| crystal | case | functional | remark | segregation energy at the most stable site, relative to the most stable site in bulk Rh (negative = bound) [eV] |
|---|---|---|---|---|
| fcc Rh Σ5(001) twist GB with N solute | 1.38 solute atoms per nm² | DFT (r2SCAN) | this method missed its lab check | -1.03 |